Simulation summary

* (110) Lu1 N2 Y1 surface (P4/mmm, #123), d_slab = 7.1 Å: hybrid DFT (HSE06) EA 2.51 eV
* Ru1 Ta2 W1 (P4/mmm, #123), Mo replacing Ta (Mo_Ta), on 1 of 16 sublattice sites: DFT-PBEsol D(E) averaged from about 0.4 eV below to about 0.4 eV above EF 0.568 states/eV per atom